[HISS+SOC] CsHS (P21/m), on the lattice of RbHS: theoretical smallest direct gap = 4.809 eV
[DD-r2SCANH] Ba2NF (R-3m): theoretical smallest direct gap = 2.349 eV
[optPBE-vdW] tetragonal SrLa2S2F4 (I4/mmm): theoretical smallest direct gap = 1.941 eV
[TASK] orthorhombic Ta2MoO8 (Cmm2), fixed V2MoO8 cell: theoretical smallest direct gap = 2.506 eV
[M06-SX] β-germanium nitride (P63/m): theoretical smallest direct gap = 4.315 eV
[DSH] Ba2ZnH6 (P-3m1), +2.4% biaxial strain in the (0001) plane, other dimensions held: theoretical smallest direct gap = 3.313 eV
[GGA-PBEsol] zinc-blende CdS (F-43m), -0.5% uniaxial strain along [001]: theoretical smallest direct gap = 1.001 eV [lab value: unstrained CdS (zincblende, F-43m): band gap = 2.4 eV (300 K, direct)]
[r2SCAN+D3(BJ)] monoclinic ordered Ta0.5Nb0.5OBr2I (Cm), uniaxial [001] strain of +1.6%: theoretical smallest direct gap = 1.225 eV